Calculated properties

| Crystal | Space group | System | Method | Remark | Result |
|---|---|---|---|---|---|
| gas-phase reaction MoCl$_4$ + HBr → MoBrCl$_3$ + HCl | - | - | transition-state theory with Eckart tunneling on PBE0-D3(BJ)//ωB97X-D3(BJ) | the same calculation in ωB97M-V missed its lab check on rates | log10(k$_∞$/cm³ molecule⁻¹ s⁻¹) at 100 °C -19.7; log10(k$_∞$/cm³ molecule⁻¹ s⁻¹) at 200 °C -18.2; log10(k$_∞$/cm³ molecule⁻¹ s⁻¹) at 300 °C -17.1; log10(k$_∞$/cm³ molecule⁻¹ s⁻¹) at 400 °C -16.4 |
| reaction [Hf(OH)$_2$(H$_2$O)$_6$]²⁺ + C$_6$H$_6$O$_3$ ⇌ [Hf(C$_6$H$_5$O$_3$)(OH)(H$_2$O)$_4$]²⁺ + 3 H$_2$O in aqueous solution | - | ligand, in any protonation state: maltolate | LC-ωPBE-D3(BJ)/SMD//B3LYP-D4 with no outer waters | not checked against measurements, and ωB97M-V/SMD's mean absolute error on binding constants is 9.3 log units | log10(K$_{eq}$) at T = 25 °C 13.1 |
| a-In-Zn-O (cation ratio In:Zn = 1:3) | - | nearest metal to an H on metal at an O vacancy holding one H (charge -1; with two electrons trapped on metals) | r²SCAN ΔSCF | not checked against measurements; a learned potential made the glass; most sites may ionize in a larger cell; some sites aren't minima in HSE06; some sites include a lasting rearrangement of the glass; most sites are probably less stable than at charge +1 | 1σ spread of the Zn 2p core-level binding-energy shift over 23 sites where that atom is Zn 0.22 eV |
| ordered In$_{0.125}$Al$_{0.875}$N | No. 8 | Pt incorporated on the In sublattice, an ordered alloy | DD-RSH-CAM | spin-orbit coupling matters here, and is left out; less sure for a partly filled d or f shell | (3+/2+) thermodynamic transition level above the valence band edge 0.37 eV; (3+/2+) thermodynamic transition level below the conduction band edge 4.84 eV; (2+/+) thermodynamic transition level above the valence band edge 1.05 eV; (2+/+) thermodynamic transition level below the conduction band edge 4.17 eV; (+/0) thermodynamic transition level above the valence band edge 1.83 eV; (+/0) thermodynamic transition level below the conduction band edge 3.39 eV |
| the reaction O2* → 2 O* on Ir(111) precovered with 1.9 (Cp) per nm² | - | 1.61 nm² cell | r²SCAN+rVV10//rev-vdW-DF2 | the same calculation in rev-vdW-DF2 missed its lab check on clean surfaces' barriers; an adsorbed state may be short-lived; the layer has a lower arrangement that the search missed | transition-state energy relative to the adsorbed reactant 0.15 eV |
| gaseous CuF | - | name: copper monofluoride | binary-encounter-Bethe (BEB) theory on G0W0 levels//ωB97X-D3(BJ) | not checked against measurements | total electron-impact ionization cross section at the peak 5.49 Å²; electron energy at the peak of the ionisation cross section 129 eV |
| α-cristobalite SiO2(101) with 4.9 single silanols per nm² | - | reaction O-InEt2* + H2O → O-InEt(OH)* + C2H6 (co-reactant's ligand exchange; following O-H* + InEt3 → O-InEt2* + C2H6; the grafted In is bonded to one O and one OH of the surface), 1.63 nm² cell | transition-state theory on RPBE//r²SCAN+rVV10 | r2SCAN+rVV10 missed its lab check on barriers | lg(k/s⁻¹) for passage over the barrier from the adsorbed state at 300 °C 3.2; lg(k/s⁻¹) for passage over the barrier from the adsorbed state at 400 °C 4.5 |
| a-InGaZnO$_4$ (6.9 OH/nm²) | - | C atom (in C12H29N3Ta; bonded to 2 H, N and C; one of 4 alike) of the adsorbed product of the step O-H* + Ta(NtBu)(NEt2)3 → O-Ta(NtBu)(NEt2)2* + HNEt2, coverage 0.86 per nm² | HSE06 ΔSCF on r²SCAN+rVV10 geometries | not checked against measurements; one small patch, and a learned potential made the glass; the surface is metastable, as it has a lower form; the product may have lower forms | core-level C 1s binding-energy shift (relative to C bonded to 2 H, N and C in gaseous Ta(NtBu)(NEt2)3, a mean over 6 such atoms) -0.53 eV |
| halite-structured Al$_{0.75}$Sc$_{0.25}$N with a cation-site Be occupancy of 2.08% and an anion-site O occupancy of 2.08% | - | stress-free, one quasi-random Al35Sc12BeN47O cell | r2SCAN | the same calculation in r2SCAN+rVV10 missed its lab check | energy relative to the wurtzite-type (B4) structure 209.2 meV per formula unit |
| c-In$_2$O$_3$ | - | W incorporated on the In sublattice adjacent to an In monovacancy, charge +1, spin 1/2, on the In site with 6 O at a mean 2.18 Å and the In site with 6 O at a mean 2.19 Å, about C1 symmetry, nucleus: O with 3 In at 2.16 to 2.30 Å, with the most spin | HSE06 | this charge is never the stable one | integrated p spin density inside the atomic PAW sphere 0.704 electrons |
| AlN | - | C incorporated on the N sublattice adjacent to Zn incorporated on the Al sublattice, charge -1, spin 1/2, about C3v symmetry, nucleus: Al with 4 N at 1.89 to 1.93 Å, 2.86 Å from the atom with the most spin | DD-PBE0 on HSE06 geometries | - | quadrupole coupling constant C$_Q$(²⁷Al) 4.05 MHz; spin-up minus spin-down electron count in the atom's Voronoi cell 0.005 electrons |
| O vacancy with added N near the interface of HfO2/SiO2 on Si0.75Ge0.25(001) strained to Si | - | 0.1 Å into the amorphous SiO2 from interface 1, the upper (001) face of Si0.75Ge0.25 against SiO2 | HISS | one site in one model; shallow levels aren't counted | energetically favoured charge state with E$_F$ at the top of the Si$_{0.75}$Ge$_{0.25}$ valence band 0.00 e; stable charge q at the Si$_{0.75}$Ge$_{0.25}$ conduction-band edge Fermi level position -1 e |